1. Y4AsP2Sb (Imma), Imma order with 62% unlike pairs: r2SCAN D_calc 5.063 g cm⁻³, nearest-neighbor distance averaged over all atoms 2.918 Å, unit cell dimension a 8.289 Å, unit-cell parameter b 11.72 Å, c 8.293 Å